Calculated properties

Calculations on the nickel palladium silicide Ni7PdSi8 (P-1, triclinic) with r2SCAN yield a formation energy of -0.46 eV/atom. With r2SCAN+U, we obtain for the titanium vanadium oxide Ti2VO5 (Cmcm, orthorhombic) a formation energy of -3.02 eV/atom. With r2SCAN, we obtain for PbCl2-type BaCl2 a formation energy of -2.95 eV/atom. In experiments on it, the formation enthalpy is -860.1 kJ/mol, or -2.971 eV/atom (298.15 K). With r2SCAN+U, we obtain for the calcium copper vanadium oxide CaCu2V2O8 (P21/c, monoclinic) a formation energy of -2.10 eV/atom. Calculations on CsErSe2 (R-3m) with r2SCAN+rVV10 yield a formation energy of -2.03 eV/atom. With r2SCAN, we obtain for the sodium lead fluoride NaPbF3 (R3c, rhombohedral) a formation energy of -2.70 eV/atom. With r2SCAN+rVV10, we obtain for As5 La1 O9 (Cm, monoclinic) a formation energy of -1.51 eV/atom. Calculations on Ti2ZnGe3 (Amm2) with r2SCAN yield a formation energy of -0.40 eV/atom. With r2SCAN, we obtain for Ti6IrGa (Pm-3) a formation energy of -0.47 eV/atom. Calculations on intermetallic MnCo8 (I4/mmm, tetragonal) with r2SCAN yield a formation energy of -0.01 eV/atom. Calculations on the lithium calcium arsenide LiCaAs (Pnma, orthorhombic) with HSE06 yield a formation energy of -1.17 eV/atom. With r2SCAN, we obtain for TiMoB (Cmcm) a formation energy of -0.63 eV/atom.